Computed values

PBE predicts that a two-dimensional structure of ZrTiSn2S8 (+3% biaxial strain in its plane) has an electron affinity of 5.9 eV. PBEsol predicts that rhombohedral Al2Sc3N5 (R-3m) has a density of 4.278 g/cm³, a mean distance to the nearest neighbour of 2.146 Å, a lattice constant a of 3.053 Å, a lattice constant c of 37.34 Å and a mean distance from the Al site to its 6 nearest neighbours of 2.100 Å. PBE predicts that orthorhombic WCo7 (Pmm2) (+1.5% biaxial strain in the (100) plane) has a density of states within about 0.2 eV of the Fermi level of 1.117 states/eV per atom, a spin polarisation near the Fermi level of -35.93 %, a largest spin moment on one atom of 1.654 μB and a mean in-plane stress, positive in tension of 5.388 GPa. LAK gives orthorhombic WOS (Cmmm) (-1% uniaxial strain along [100]) a density of states within about 0.2 eV of the Fermi level of 0.368 states/eV per atom.